DFT results

TcMnSr2O5 (Ima2), transition: Néel
functional: r2SCAN+U linear response, Monte Carlo
AFM transition temperature T_N from linear-response J_ij: 574 K

Be13Ni4Hf2 (C2/m)
functional: r2SCAN
magnetization M: 0.00 Bohr magnetons per atom

Ti5B4N3 (P-3m1)
functional: PBE
bulk modulus: 263 GPa

CrMnNaO4 (Imma), transition: Curie
functional: r2SCAN+U fit to orders, mean field
T_C^MFA (total-energy mapping): 168 K